DFT results

According to DFT (PBE), ZnTe [F4̄3m, no. 216] (-1.5% uniaxial strain along [110]) has a frequency of the lowest Γ-point optical mode (negative values denote imaginary frequencies) of 168.4 cm⁻¹.
At the DFT (PBEsol) level, Ba₂LaTaO₆ [Pmm2, no. 25] shows a frequency of the lowest Γ-point optical mode (negative values denote imaginary frequencies) of 32.35 cm⁻¹, a mean clamped-ion dielectric constant of 4.215 and a long-wavelength index of refraction (isotropic average) of 2.053.
According to r2SCAN meta-GGA, a sheet of AuBr (-1% biaxial strain in its plane) has a frequency of the lowest Γ-point optical mode (negative values denote imaginary frequencies) of 36.43 cm⁻¹.
According to SevenNet-l3i5 (machine-learned potential), anatase (TiO₂) has a frequency of the lowest Γ-point optical mode (negative values denote imaginary frequencies) of 102.7 cm⁻¹.
At the r2SCAN+D3(BJ) level, 3R-TaS₂ [R3m, no. 160] (at 1 GPa) shows a frequency of the lowest Γ-point optical mode (negative values denote imaginary frequencies) of 235.7 cm⁻¹.
At the DFT (PBEsol) level, Ca₂HfSnO₆ [Amm2, no. 38] shows a frequency of the lowest Γ-point optical mode (negative values denote imaginary frequencies) of -165.0 cm⁻¹ and a mean clamped-ion dielectric constant of 4.139.
At the MACE-MPA-0 (machine-learned potential) level, In₃GaP₄ [P4̄3m, no. 215] shows a frequency of the lowest Γ-point optical mode (negative values denote imaginary frequencies) of 69.90 cm⁻¹.
At the PET-OMat-S (machine-learned potential) level, a sheet of Sn₂GeSe₆ shows a frequency of the lowest Γ-point optical mode (negative values denote imaginary frequencies) of 50.39 cm⁻¹.
At the optB88-vdW level, WC-type TaAs (-1.5% biaxial strain in the (0001) plane) shows a frequency of the lowest Γ-point optical mode (negative values denote imaginary frequencies) of 233.6 cm⁻¹.
At the DFT (PBE) level, AgAl [P6̄m2, no. 187] (+1.6% biaxial strain in the (0001) plane) shows a frequency of the lowest Γ-point optical mode (negative values denote imaginary frequencies) of 127.6 cm⁻¹.
At the MACE-MPA-0 (machine-learned potential) level, Ba₂Si₃ [Imm2, no. 44] shows a frequency of the lowest Γ-point optical mode (negative values denote imaginary frequencies) of 59.06 cm⁻¹.
At the DFT (PBEsol) level, θ-TaN [P-6m2] (+1.2% biaxial strain in the (0001) plane) shows a frequency of the lowest Γ-point optical mode (negative values denote imaginary frequencies) of 518.1 cm⁻¹.